{"formula": "Ag2HgGeSe2Te2", "sg": "C2", "xc": "r²SCAN", "lattice constant a [Å]": 13.67, "lattice constant b [Å]": 6.157, "lattice constant c [Å]": 6.137}
{"formula": "CaCuBi", "sg": "Pnma", "xc": "HSE06", "remark": "doubtful: it relaxed to a cell whose proportions differ from the given one's by over 8%", "theoretical gap between filled and empty levels [eV]": 0.076}
{"formula": "MnIn", "sg": "P4/mmm", "xc": "BEEF-vdW", "density of states within about 0.4 eV of the Fermi level [states/eV per atom]": 0.752, "spin polarisation near the Fermi level [%]": -42.35, "largest spin moment on one atom [μB]": 3.405}
{"formula": "Ti2PtNiSi2", "sg": "R3m", "case": "neutral vacancy on the Si sublattice (4-fold site), 24-atom supercell", "xc": "DD-PBE0", "theoretical widest gap near the Fermi level [eV]": 0.351}
{"formula": "Ca4Cu2S3O3", "sg": "C2", "xc": "SOGGA", "theoretical band gap [eV]": 0.2}
{"formula": "CrClBr2", "sg": "C2/m", "xc": "r2SCAN+rVV10", "volume [Å³/atom]": 25}
{"formula": "Sc4FeRh3(100)", "sg": "I4/mmm", "case": "film thickness 6.7 Å", "xc": "r²SCAN", "net magnetic moment [μB/atom]": 0.2}
{"formula": "La2MnPt4Si3", "sg": "P-4m2", "case": "Co dopant on a Mn site, 1 out of 4", "xc": "r²SCAN", "remark": "not the ground state", "substitution energy [eV]": 0.4}
{"formula": "HfCoSi2", "sg": "Cmcm", "case": "(001) surface, 13.6 Å film", "xc": "r2SCAN+rVV10", "density of states within about 0.2 eV of the Fermi level [states/eV per atom]": 0.454}
{"formula": "CdC2O4", "sg": "P21/c", "case": "P dopant on a C site, 1 out of 8", "xc": "SCAN+rVV10", "theoretical widest gap near the Fermi level [eV]": 2.349, "theoretical gap between filled and empty levels [eV]": 1.234}
{"formula": "Ti3Zn2O(001)", "sg": "P4132", "case": "film thickness 6.7 Å", "xc": "r²SCAN", "density of states within about 0.2 eV of the Fermi level [states/eV per atom]": 0.803}
{"formula": "CmCd3O4", "sg": "Pm-3m", "xc": "PBEsol", "remark": "doubtful", "density of states within about 0.4 eV of the Fermi level [states/eV per atom]": 0.404, "spin polarisation near the Fermi level [%]": -72.28}
{"formula": "Ag4SnSb(110)", "sg": "P4/mmm", "case": "film thickness 10.5 Å", "xc": "vdW-DF-cx", "remark": "doubtful: it includes the strain energy of another functional's geometry", "surface energy [J/m2]": 0.6}
{"formula": "IrZn8(100)", "sg": "I4/mmm", "case": "film thickness 16.3 Å", "xc": "r²SCAN", "density of states within about 0.2 eV of the Fermi level [states/eV per atom]": 0.313}
{"formula": "RbK2Br3", "sg": "P-3m1", "xc": "LDA", "volume [Å³/atom]": 33}
{"formula": "CsRbPb2Bi2(010)", "sg": "Imm2", "case": "film thickness 7.0 Å", "xc": "HSE06", "theoretical smallest direct gap [eV]": 1.248}
{"formula": "InSiS3", "sg": "P-31m", "case": "two-dimensional crystal, 1 monolayer", "xc": "HSE12s", "electron affinity [eV]": 4.0}
{"formula": "Hf2Zr2NbN5", "sg": "C2", "case": "W substituting for Zr (site 1 of 2), 1 in 6", "xc": "rev-vdW-DF2", "density of states within about 0.4 eV of the Fermi level [states/eV per atom]": 0.320}
{"formula": "Cs2Li3I5(010)", "sg": "C2/m", "case": "film thickness 9.3 Å", "xc": "r2SCAN+D3(BJ)-ATM", "electron affinity [eV]": 1.5}
{"formula": "CoCuAl2", "sg": "Cmme", "xc": "r²SCAN", "lattice constant a [Å]": 4.968, "lattice constant b [Å]": 7.831, "lattice constant c [Å]": 4.986, "density [g/cm³]": 6.042, "mean distance to the nearest neighbour [Å]": 2.478, "mean distance from Co to its 14 nearest neighbours [Å]": 2.676}
{"formula": "TaSi2", "sg": "P3112", "case": "Be substituting for Si, 1 in 18", "xc": "MVS", "density of states within about 0.4 eV of the Fermi level [states/eV per atom]": 0.247}
{"formula": "CuTa2O6(100)", "sg": "P-1", "case": "film thickness 14.6 Å", "xc": "HSEsol", "remark": "not the ground state", "largest spin moment on one atom [μB]": 0.768}
{"formula": "CV2", "sg": "P-3m1", "xc": "r2SCAN+SOC", "density of states within about 0.4 eV of the Fermi level [states/eV per atom]": 0.532}
{"formula": "CuAg3Si2S2Se4", "sg": "P1", "xc": "PBEsol", "energy of mixing from Cu2SiSSe2 and Ag2SiSSe2 in the Cmc21 structure [meV/atom]": 6.233, "hole mass (harmonic mean over directions) [m_e]": 0.773}